First-principles data

SrLa5Au6 in Cmmm, (100) surface, 7.9 Å film | HSE06 (remark: doubtful: it includes the strain energy of another functional's geometry) | surface energy per unit area: 0.73 J/m2
Li2SiO3 in Cmc21, neutral hydrogen interstitial, 36-atom cell | LDA | calculated largest gap near E_F: 4.823 eV | calculated electronic gap between occupied and empty levels: 0.000 eV
Rb2NbF2Br4 in C2/m, (110) surface, 5.9 Å film | PET-MAD-S 1.6 (machine-learned potential) | surface energy per unit area: 0.08 J/m2
W6Mo in Fmmm, (100) face, 7.9 Å film | HSE06 | density of states N(E) averaged over approximately E_F ± 0.2 eV: 0.639 states/eV per atom
Pd8Ni3Pt in P1 | SevenNet-l3i5 (machine-learned potential) | V/N: 14.5 Å^3/atom
Y6Ge2Se3S in P-1, neutral vacancy on the selenium sublattice (site 2 of 2), 36-atom cell, from the pure elements | r2SCAN | ΔE_f: 4.71 eV
Al4Zr2C5 in R-3m | optPBE-vdW | density of states N(E) averaged over approximately E_F ± 0.4 eV: 0.167 states/eV per atom
Ru2Ni in Cmcm, (001) face, 10.5 Å film | rVV10 (remark: doubtful: it includes the strain energy of another functional's geometry) | surface energy per unit area: 2.51 J/m2
Sc2Ru3Ni in R-3m, zirconium-for-scandium substitution, 1 in 8 | HSE06 | density of states N(E) averaged over approximately E_F ± 0.4 eV: 0.466 states/eV per atom
PdNb2S4Se2 in C2/m, sheet, 1 layer | LDA | work function: 5.57 eV
Hf5Ru4Zn in P4/mmm, (110) surface, 9.1 Å film | HSE06 | density of states N(E) averaged over approximately E_F ± 0.2 eV: 0.547 states/eV per atom
ZnCrAlS4 in Imma, neutral aluminum-on-zinc antisite defect, 28-atom cell | r2SCAN (remark: doubtful: the moment doesn't fit the electron count, so bands are partly filled on this k-mesh) | total magnetic moment per cell: 12.89 μ_B | maximum spin magnetic moment on a single atom: 3.050 μ_B